Calculated properties

We ran r2SCAN meta-GGA on ThAl4C4 (space group I4/m) and found that its calculated density is 5.72 g/cc, its energy above the convex hull of competing phases is -28 meV/atom and its E_coh is 5.97 eV atom⁻¹. When Na2Te4O9 (space group P-1) is calculated with r2SCAN+rVV10, the enthalpy of formation is -1.38 eV atom⁻¹.